Cs2F4OSTe (space group Cm, No. 8) was studied in DFT-HSE06, where its theoretical band gap Eg equals 3.48 eV.
Within PBEsol+DMFT, L12 titanium trialuminide (space group Pm-3m, No. 221) is found to have a max. long-lived d moment (PM state) of 0.169 Bohr magnetons, a max. instantaneous d moment of 1.656 Bohr magnetons and a m*/m_band of 1.126.